Computed values

At the r²SCAN level, TiMo3C2P2 in P3m1 shows a density of 6.955 g/cm3, an average nearest-neighbor distance of 2.243 Å, a lattice constant a of 3.210 Å, a c-axis lattice parameter of 11.28 Å and a mean distance between the molybdenum site and the 3 closest atoms of 2.152 Å. According to r²SCAN, NbNi in Cmcm, orthorhombic has a mean atomic volume of 14 Å³ per atom. At the GGA-PBEsol level, ordered Ga0.2Al0.8As0.8P0.2 in I-4m2, tetragonal shows a c13 of 55.85 GPa, a c33 of 111.3 GPa, a c44 of 53.30 GPa, a Poisson's ratio (Voigt–Reuss–Hill average) of 0.266, a H_V (empirical estimate) of 6.241 GPa and a polycrystalline longitudinal elastic wave velocity v_l of 5.862 km s⁻¹. At the r²SCAN level, AsSSc2 in R-3m, rhombohedral shows an intrinsic resistivity at 300 K of 19 micro-ohm cm. At the GGA-PBEsol level, Au2CrO2 in P-3m1, trigonal (using the Ag2CrO2 cell parameters) shows a magnetic moment per atom of 0.5 μB/atom. According to GGA-PBEsol, NbZn2Ga in P4/mmm has a c13 of 87.56 GPa, a c33 of 238.5 GPa, a c44 of 96.58 GPa, a direction-averaged Drude plasma frequency of 5.003 eV, a free-carrier plasma energy in the ab plane of 5.083 eV and a c-axis Drude plasma frequency of 4.839 eV. At the SevenNet-0 (machine-learned potential) level, CaCuSr2 in P4mm, tetragonal shows a wavenumber of the lowest-lying optical phonon at the Brillouin zone centre (negative if imaginary) of 45.12 cm⁻¹. At the PET-OMat-S (machine-learned potential) level, CaBeF4 in I41/a shows a mean atomic volume of 11 Å³ per atom.